DFT results

Compound, Symmetry, Method, Lowest optical phonon at the zone centre (negative if imaginary) [cm⁻¹]
RbAlIn₂I₆, "R3, rhombohedral", MACE-MPA-0 (machine-learned potential), 17.33
Zn₃V₂O₈, "P-1, triclinic", r2SCAN, 61.80